Calculations on the γ-TiAl(110) slab with one B-for-Al substitution 2.7 Å from its Al-terminated surface ((hkl) based on the 4-atom cell) with BEEF-vdW on rescaled rev-vdW-DF2 geometries (remark: the same calculation in rev-vdW-DF2 missed its lab check on pure metals) yield a substitution energy E_sub with BH3 gas minus 3/2 H2 as the B reservoir and solid Al as the Al reservoir of 0.86 eV and a solute segregation energy (zero at the corresponding site 5.5 Å deep, negative where this site is more stable) of 0.08 eV.
Calculations on cation-codoped polar orthorhombic ZrO2 containing Gd (6.25% of cation sites) and Ta (6.25% of cation sites) (no applied stress, one SQS realization with cell contents Zr28Gd2Ta2O64) with HSE06 (remark: not checked against measurements) yield a direction-averaged optical permittivity of 4.68.
With r²SCAN+rVV10, we obtain for the short-circuited TiN(111)/wz-Al0.67Sc0.33N(0001)/TiN(111) heterostructure with each electrode terminated by its Ti plane (8 cation planes thick, ordered alloy with zigzag chains of the rarer cation, at -1% biaxial strain, rock-salt TiN strained to fit the film, abrupt single-domain model, planes counted from the interface that the polarization points away from) (remark: not checked against measurements; the electrode is strained by up to 6.5%) a mean net Bader charge on the cations of cation layer 1 of 2.15 e, a mean net Bader charge on the cations of cation layer 2 of 2.23 e, a mean net Bader charge on the cations of cation layer 3 of 2.23 e, a mean net Bader charge on the cations of cation layer 4 of 2.22 e, a mean net Bader charge on the cations of cation layer 5 of 2.22 e and a mean net Bader charge on the cations of cation layer 6 of 2.22 e.
With r²SCAN+rVV10, we obtain for anatase TiO2 with 1 Y for Ti and 1 F for O in 8 formula units (lowest arrangement found, stress-free, space group Cm, the ideal anatase cell's axes a ≤ b) (remark: not checked against measurements; functionals give different space groups; includes local shifts around the defects) a mean Ti polar displacement ⟨u_a⟩ of 0.010 Å, an average polar displacement of Ti along b of 0.000 Å and an average Ti polar off-centering along c of 0.054 Å.
With transition-state theory with Eckart tunneling on PW6B95-D3(BJ)//ωB97X-D3(BJ), we obtain for the gas-phase reaction HfI4 + SiH3OH → Hf(OSiH3)I3 + HI (second reactant: a molecular model of a lone silanol, in its smallest model; surface modeled: silica) (remark: not checked against measurements) a base-10 logarithm of the limiting high-pressure rate constant k_∞ in cm³ molecule⁻¹ s⁻¹ at 100 °C of -14.5, a base-10 logarithm of the limiting high-pressure rate constant k_∞ in cm³ molecule⁻¹ s⁻¹ at 200 °C of -14.5, a base-10 logarithm of the limiting high-pressure rate constant k_∞ in cm³ molecule⁻¹ s⁻¹ at 300 °C of -14.4 and a base-10 logarithm of the limiting high-pressure rate constant k_∞ in cm³ molecule⁻¹ s⁻¹ at 400 °C of -14.3.
Calculations on BaMg2Pb2 [P4/nmm, tetragonal] (r2SCAN-relaxed structure) with HSE06 yield a v_F (Fermi-surface average) of 12.3 ×10⁵ m/s.
Calculations on the reaction Ru(tmm)(CO)3 → Ru(tmm)(CO)2* + CO (Ru(tmm)(CO)3 = tricarbonyl(trimethylenemethane)ruthenium) at a full inhibitor layer of pivalic acid (bound by tBuCOOH + OH* → C5H9O2* + H2O; 0.7 per nm²) on methylated a-SiO2 (SiOCH model) with 2.8 Si-CH3 and 1.4 OH per nm² (1.45 nm² surface unit cell) with optB88-vdW//r²SCAN+rVV10 (remark: not checked against measurements; one patch of a glass that a learned potential made; the slab may have a lower form) yield a reaction energy between isolated reactants and isolated products of 1.08 eV.
Calculations on Ga-substituted m-phase ZrO2 (P21/c) with a Ga cation fraction of 6.25% and a compensating O-vacancy fraction of 1.56% (epitaxially strained to the (001) plane of the polar phase at 0% biaxial strain, in its own lowest-energy orientation, single Zr30Ga2O63 SQS) with r2SCAN (remark: not checked against measurements) yield an average low-frequency dielectric constant at constant strain of 19.9, a static ε_zz at fixed strain, z along the film normal, the long axis along z and the twofold axis normal to z of 17.0, a direction-averaged optical permittivity of 4.81, a smallest principal value of ε_r^S (static) of 16.6, a middle principal static relative permittivity at fixed strain of 21.2 and a greatest principal value of the static relative permittivity tensor at zero strain change of 22.0.
With harmonic transition-state theory on RPBE//rev-vdW-DF2, we obtain for the surface reaction CH2C(CH2)CH2O* + O* ⟶ CH2C(CH2)CHO* + OH* on the Ru(10-11) slab a log10 of the forward reaction rate per site in s⁻¹ at unit coverages and 200 °C of -1.6, a log10 of the forward reaction rate per site in s⁻¹ at unit coverages and 300 °C of 1.0, a log10 of the forward reaction rate per site in s⁻¹ at unit coverages and 400 °C of 2.8 and a log10(k_rev/s⁻¹) at 300 °C, per site at unit coverages of 1.3.
Calculations on gaseous Ta(NtBu)(NEtMe)2 (name: (tert-butylimido)bis(ethylmethylamido)tantalum) with ωB97M-V//ωB97X-D3(BJ) (remark: not checked against measurements) yield a vertical ionisation energy (VIE) of 6.32 eV, an adiabatic ionisation energy to the rearranged cation of 5.68 eV, an EA_vert of 0.41 eV, an EA_ad of 0.53 eV and a VDE (anion) of 0.57 eV.
With RPBE//rev-vdW-DF2, we obtain for the reaction CH2C(CH)CH2* → CH2CCH2* + CH* on Al/Ir-terminated IrAl(110) a forward barrier E_a,fwd, referenced to the adsorbed reactant of 0.63 eV.
With r²SCAN with half a core hole, we obtain for an O atom (neighbours Ga at 1.78 Å (which has 4 O), Zn at 2.02 Å (4 O), In at 2.18 Å (5 O); 2.22 Å from the defect) at an O vacancy (charge +2; the missing O was bonded to 2 In and 1 Ga; nearest metals In at 2.5 Å, In at 2.6 Å, Ga at 2.6 Å, Ga at 3.2 Å and Zn at 3.2 Å) in amorphous InGaZnO4 quenched at 3 K/ps (broadening width 1 eV, energies corrected to reproduce the experimental peak in ZnO) (remark: not checked against measurements; a learned potential made the glass) an O K-edge absorption cross section at the 1st of 3 peaks of 0.98 Mb, a X-ray absorption cross-section σ at the 2nd of 3 O K-edge peaks of 1.00 Mb and an O K-edge XANES peak cross-section (peak 3 of 3) of 0.56 Mb.